First-principles data

TaRhCu<sub>2</sub> [I-4m2, No. 119] by r2SCAN → unscreened intraband plasma energy 2.58 eV, minimum unscreened plasma energy over polarizations 1.59 eV, position of the lowest plasmon resonance 14.72 eV, solar energy absorption of an opaque layer 45 %, VLT (10 nm film) 18 %, hyperbolic window width 0.00 eV
La3Pt2Sn3 [Cmcm] by r2SCAN → unscreened intraband plasma energy 2.44 eV, minimum unscreened plasma energy over polarizations 1.78 eV, position of the lowest plasmon resonance 12.65 eV, solar energy absorption of an opaque layer 50 %, VLT (10 nm film) 27 %, hyperbolic window width 0.00 eV
HfPd8Zn2 [C2/m] by r2SCAN → unscreened intraband plasma energy 3.41 eV, minimum unscreened plasma energy over polarizations 2.90 eV, localised surface plasmon Q factor (−ε<sub>1</sub>/ε<sub>2</sub>) for 633 nm light 0.17, solar energy absorption of an opaque layer 38 %, VLT (10 nm film) 21 %, hyperbolic window width 0.00 eV
LaNi<sub>3</sub>CuZn [P2/m, No. 10] by r2SCAN → unscreened intraband plasma energy 3.28 eV, minimum unscreened plasma energy over polarizations 2.68 eV, position of the lowest plasmon resonance 12.88 eV, localised surface plasmon Q factor (−ε<sub>1</sub>/ε<sub>2</sub>) for 633 nm light 0.42, solar energy absorption of an opaque layer 35 %, VLT (10 nm film) 24 %